Calculated properties

Pnma CaSnO3(100) on Fd-3m La2Zr2O7(110) | r2SCAN+rVV10 | separation work 1.20 J/m2 | d_min (film–substrate) 2.11 Å | interface dipole (ID) 0.91 eV
SiC(111)B (F-43m)/hexagonal Sc2O2S(0001) stack | r2SCAN+rVV10 | separation work 1.29 J/m2 | d_min (film–substrate) 1.70 Å | interface dipole (ID) 1.68 eV
SnS on In2Se3-down | HSE06 with r2SCAN's spin-orbit shift | theoretical energy gap of In2Se3-down 1.504 eV | theoretical energy gap of SnS 2.126 eV
rhombohedral CuInO2(11-20)/half-Heusler NdPdBi(110) | r2SCAN+rVV10 with HSE06 band edges (remark: 4f levels left out) | valence band discontinuity ΔE_v (positive if higher in CuInO2) -1.75 eV | conduction band discontinuity ΔE_c (positive if higher in CuInO2) -0.28 eV
largely disordered Zr3Ni on amorphous ZrO2 with 7 O/nm² between them | r2SCAN with HSE06 band edges (remark: a learned potential made the glass; doubtful) | p-SBH 4.344 eV
Sn_Si at the Ti5Si3(10-11)/Si(001) interface, 1.69×10¹⁴/cm² | r²SCAN (remark: another sort of site lies lower; the contact is strongly strained; an idealized interface; this method failed its lab check) | site energy w.r.t. the main interface site (substitutional, bulk-like Si) 0.42 eV | relative energy (Si site in the 7th atomic layer of Si vs. main interface site) 0.39 eV | energy for Si-site substitution in the third atomic layer of Si with respect to the main interfacial site 0.00 eV | energy for Si-site substitution in the second atomic layer of Si with respect to the main interfacial site 0.22 eV | site energy w.r.t. the main interface site (substitutional, 1st Si atomic layer) 0.12 eV | ΔE (substituting for Si in bulk Ti5Si3, relative to the main interface site) 1.38 eV
tetragonal Sn(100)/monoclinic Ga2O3(100) stack | r2SCAN+rVV10 | d_min (film–substrate) 3.01 Å | interface dipole (ID) -0.10 eV
bixbyite-structured In2O3(110)/Bi(0001) interface | r2SCAN+rVV10 with HSE06 band edges | n-SBH 0.24 eV
D8m V5Si3(110)/orthorhombic BaTiO3(010) stack | r2SCAN+rVV10 | d_min (film–substrate) 1.77 Å | interface dipole (ID) 0.39 eV
crystalline HfW/a-HfO2 stack, with 2 O/nm² at the interface | r²SCAN (remark: a learned potential made the glass; this method failed its lab check) | metal gate effective work function 3.611 eV
NaF(001)/Pd(111) interface | r2SCAN+rVV10 with HSE06 band edges | n-SBH 4.58 eV
hexagonal WB2(0001)/cubic Si(111) interface | r2SCAN+rVV10 with HSE06 band edges (remark: this method failed a lab check: a barrier's change between two metals on one substrate) | n-SBH 0.23 eV | p-SBH 0.88 eV
fcc Co(100)/tetragonal AgAlS2(103) stack | r2SCAN+rVV10 | d_min (film–substrate) 2.21 Å | interface dipole (ID) -1.53 eV
BiRu/a-HfO2 stack | r²SCAN (remark: a learned potential made the glass; this method failed a lab check: effective work function on HfO₂) | metal gate effective work function 4.398 eV
Lu3Si on amorphous HfO2 | r²SCAN (remark: a learned potential made the glass) | metal work function after separation from the dielectric 3.142 eV | unrelaxed W_sep 3.915 J/m2
crystalline Hf3Ti/a-ZrO2 stack | r²SCAN (remark: a learned potential made the glass) | metal work function after separation from the dielectric 3.964 eV | unrelaxed W_sep 4.863 J/m2